Simulation summary

We ran GGA-PBEsol on Lu7ScHf6N14 (R-3) and found that its phonon-limited resistivity at 300 K along the best direction is 10.77 μΩ cm, its ratio of the highest to the lowest resistivity by direction is 1.02, its phonon-limited resistivity at 77 K by Ziman's formula is 0.91 μΩ cm, its rise of the phonon-limited resistivity with temperature at 300 K is 0.469 % per K, its Drude lifetime of the electrons at 300 K is 11.8 fs and its plasma energy in PBEsol is 6.16 eV.